Simulation summary

1. manganese monoxide (MnO) [Cmc21], -3% biaxial strain in the (001) plane: r2SCAN+rVV10 maximum local spin moment 4.005 μ_B, E_strain 8.821 meV/atom, avg. in-plane stress (+ = tension) -3.667 GPa [measured: unstrained MnO (Fm-3m): ordered moment = 4.79 μB (for Mn)]